Simulation summary

Task: estimate the DFT-r2SCAN result for Tl substituting for K in perovskite KNiF3 (Pm-3m) (1 in 6).
Answer: cell length a 4.007 angstrom, doped-site bond distance d$_{avg}$, averaged over the 12 nearest neighbours 2.867 angstrom and lattice volume change on a per-atom basis 1.016 %